First-principles data

With r2SCAN, we obtain for Mg2Co3P (space group R-3m) a width of the hyperbolic region of 0.00 eV and a mean interband ε″ (800–2500 nm) of 38.
With r2SCAN, we obtain for Cd2GaPd (space group P6_3/mmc) a width of the hyperbolic region of 0.10 eV and a mean interband ε″ (800–2500 nm) of 14.
Calculations on BaCuZn3 (space group Cmcm) with r2SCAN yield a width of the hyperbolic region of 0.00 eV and a mean interband ε″ (800–2500 nm) of 48.
With r2SCAN, we obtain for CaIn6Mg5 (space group Immm) a width of the hyperbolic region of 0.00 eV and a mean interband ε″ (800–2500 nm) of 41.
With r2SCAN, we obtain for InOsPbTh2 (space group P2_1/m) a width of the hyperbolic region of 0.00 eV and a mean interband ε″ (800–2500 nm) of 46.
Calculations on AgMnS4Zn2 (space group I-42m) with r2SCAN yield a width of the hyperbolic region of 0.00 eV and a mean interband ε″ (800–2500 nm) of 5.7.
With r2SCAN, we obtain for Ge2LaRuSi (space group I4mm) a width of the hyperbolic region of 0.00 eV and a mean interband ε″ (800–2500 nm) of 26.
With r2SCAN, we obtain for Hf2ZnIn (space group I4/mmm) a width of the hyperbolic region of 0.00 eV and a mean interband ε″ (800–2500 nm) of 29.